{"compound": "HfGe2Si3N8", "space_group": "Cc, No. 9", "method": "GGA-PBEsol", "electron band mass [mₑ]": 0.42}
{"compound": "Pb5TaSb3O15", "space_group": "P3m1, No. 156", "method": "r²SCAN", "electron band mass [mₑ]": 0.48}
{"compound": "Ga7N2P5", "space_group": "I-4m2, No. 119", "system": "+2.25% uniaxial strain along [001], other dimensions held", "method": "GGA-PBEsol", "remark": "doubtful: the gap is so narrow that the bands may be inverted", "electron band mass [mₑ]": 0.06}
{"compound": "MgCdSSe", "space_group": "R3m, No. 160", "method": "vdW-DF-C09", "electron band mass [mₑ]": 0.15}
{"compound": "Al6As5Sb", "space_group": "Pm", "method": "mBJ", "remark": "doubtful", "electron band mass [mₑ]": 0.35}
{"compound": "Bi2SnGeSb2Te8", "space_group": "Pm", "method": "DFT-LDA", "electron band mass [mₑ]": 0.13}
{"compound": "AgBiTe2", "space_group": "I-42d, No. 122", "method": "HSE", "electron band mass [mₑ]": 0.69}
{"compound": "C8H18N4O6", "space_group": "P21/c, No. 14", "system": "at 2 GPa", "method": "rVV10", "remark": "doubtful", "electron band mass [mₑ]": 4.14}
{"compound": "Ag2TiS2Te", "space_group": "Cmc21, No. 36", "method": "MS0", "electron band mass [mₑ]": 1.23}
{"compound": "InNbO4", "space_group": "P2/c", "method": "HSE", "electron band mass [mₑ]": 1.04}
{"compound": "lithium niobate-type MgTiO3", "system": "-1% biaxial strain in the (0001) plane", "method": "AM05", "electron band mass [mₑ]": 1.81}
{"compound": "36H-SiC", "space_group": "P3m1", "system": "-0.75% biaxial strain in the (0001) plane", "experiment": "unstrained SiC (alpha, wurtzite, P63mc): electron mass 0.6 m_e (300 K)", "method": "GGA-PBEsol", "electron band mass [mₑ]": 0.51}
{"compound": "Ga2AlB2N5", "space_group": "R3m", "system": "at 3 GPa", "method": "r²SCAN", "electron band mass [mₑ]": 0.42}
{"compound": "SrAlGeH", "space_group": "P3m1, No. 156", "method": "r²SCAN", "electron band mass [mₑ]": 0.28}
{"compound": "Mg5SnS5Se", "space_group": "Pm, No. 6", "method": "GGA-PBEsol", "electron band mass [mₑ]": 0.33}
{"compound": "AlO", "space_group": "Imm2, No. 44", "method": "mBJ", "remark": "doubtful", "electron band mass [mₑ]": 0.82}
{"compound": "Pb5SnS3Te3", "space_group": "P3m1, No. 156", "system": "+1.2% uniaxial strain along [0001]", "method": "r²SCAN", "electron band mass [mₑ]": 0.16}
{"compound": "C6H8N2O2", "space_group": "P21/c, No. 14", "system": "at 8 GPa", "method": "rVV10", "electron band mass [mₑ]": 2.10}
{"compound": "chalcopyrite AgGaTe2", "system": "+0.5% biaxial strain in the (001) plane", "method": "DFT-LDA", "remark": "doubtful: the gap is so narrow that the bands may be inverted", "electron band mass [mₑ]": 0.03}
{"compound": "Cu6V2S4TeSe3", "space_group": "Cm, No. 8", "system": "+1% biaxial strain in the (001) plane, other dimensions held", "method": "GGA-PBEsol", "remark": "doubtful", "electron band mass [mₑ]": 1.46}
{"compound": "Pb3ZrHf2O9", "space_group": "Cm, No. 8", "system": "on the lattice of Pb3ZrTi2O9", "method": "r²SCAN", "electron band mass [mₑ]": 0.32}
{"compound": "Ga7AlS8", "space_group": "P3m1", "system": "-1% biaxial strain in the (0001) plane", "method": "rVV10", "electron band mass [mₑ]": 0.53}
{"compound": "NaNbWO6", "space_group": "P-421m, No. 113", "method": "r²SCAN", "remark": "doubtful", "electron band mass [mₑ]": 0.90}
{"compound": "CdZnHfSe4", "space_group": "I-4", "method": "TPSS", "electron band mass [mₑ]": 0.54}
{"compound": "calcium ferrite-type CaAl2O4", "space_group": "Pnma", "system": "at 8 GPa", "method": "r²SCAN", "electron band mass [mₑ]": 0.85}
{"compound": "SbAlO3", "space_group": "Cm, No. 8", "system": "on the lattice of SbGaO3", "method": "r²SCAN", "electron band mass [mₑ]": 0.45}
{"compound": "Cs3K2AgSb2", "space_group": "R-3m, No. 166", "system": "-3.6% biaxial strain in the (10-10) plane", "method": "r²SCAN", "electron band mass [mₑ]": 0.65}
{"compound": "PbSnZnSe3", "space_group": "P3m1, No. 156", "method": "r²SCAN", "electron band mass [mₑ]": 0.57}
{"compound": "MgLaLuO4", "space_group": "Aem2, No. 39", "system": "at 2 GPa", "method": "r²SCAN", "electron band mass [mₑ]": 1.21}
{"compound": "C8H2F4S4", "space_group": "C2/m, No. 12", "system": "at 4.5 GPa", "method": "r²SCAN+D3(BJ)", "electron band mass [mₑ]": 1.84}
{"compound": "CI3F", "space_group": "Pnma, No. 62", "system": "at 6 GPa", "method": "HSE06+D3(BJ)", "remark": "doubtful", "electron band mass [mₑ]": 1.14}
{"compound": "BaBiSe2F", "space_group": "P4/nmm", "system": "+1% uniaxial strain along [110]", "method": "r²SCAN", "electron band mass [mₑ]": 0.16}